First-principles data

- Y4Rh2IrGa (P4/mmm): r²SCAN cell volume per atom 20.7 A^3/atom
- TiV2Co9 (P4/mmm): r²SCAN number of 3d electrons per titanium atom in filled states 3.0, Ti 3d-band center vs. E_F (occupied states) -2.69 eV, number of 3d electrons per vanadium atom in filled states 3.9, V 3d-band center vs. E_F (occupied states) -2.86 eV, number of 3d electrons per cobalt atom in filled states 7.8, Co 3d-band center vs. E_F (occupied states) -2.42 eV
- Mg3Ni (Pnma): r²SCAN ρ × λ (worst axis) 17.0 ×10⁻¹⁶ Ω m²
- BaEu2VO5 (Immm): r2SCAN+U computed energy gap 0.00 eV